{"compound": "wurtzite GaN", "space_group": "P63mc", "system": "Cd on Ga's site next to Mn on Ga's site, charge 0, spin 3/2, about Cs symmetry, nucleus: Ga with 4 N at 1.94 to 1.97 Å, 3.17 Å from the atom with the most spin, mean of 2 alike", "method": "r²SCAN on HSE06 geometries", "quadrupole coupling eQVzz/h of ⁶⁹Ga [MHz]": 7.53, "net spin on the atom (in its Voronoi cell) [electrons]": 0.006}
{"compound": "aqueous Si-N acid hydrolysis of SiF3-NHSiH3 (SiN cluster model) with H3O⁺", "system": "4 further explicit waters, etchant at 1 mol/L, associative path", "method": "r²SCAN-D4/SMD//B3LYP-D4", "remark": "this method missed its lab check; the change with temperature is unreliable; probably too high, as the hydronium must stay beside the bond; ωB97M-V's Si-N barriers are far below those from measured etch rates", "log10 of the Eyring rate per bond in s⁻¹ (80 °C, 1 mol/L of etchant)": 5.9, "log10 of the Eyring rate per bond in s⁻¹ (160 °C, 1 mol/L of etchant)": 5.4}